According to AM05, Y3ScIn4 (P4/mmm) has a DOS near E_F (about ±0.2 eV) of 0.566 states/eV per atom.